{"compound": "Co2AuTe4", "space_group": "C2/m", "system": "(11-4) surface, no spin", "method": "r2SCAN+rVV10", "specific surface energy [J m-2]": 0.55}